First-principles data

Task: estimate the RPBE//r2SCAN+rVV10 result for the etch step (*O)2(*S)SiF + HF(g) + HF(g) → (*O)(*S)SiF2 + *OH + HF(g) (HF breaking the Si-O back bond, with a second HF as the proton's relay; S in place of one of the site's O neighbours) on α-cristobalite SiO2(101) with 4.9 single silanols per nm² (1.63 nm² cell) (remark: not checked against measurements).
Answer: total binding energy of the two co-adsorbed molecules before reaction (negative if bound) -0.67 eV, energy change of reaction, separated reactants to products after desorption 0.46 eV, energy of reaction at the most favorable site found, from isolated reactants to desorbed products -0.03 eV and reaction energy from the separated reactants to the adsorbed products, before desorption 0.13 eV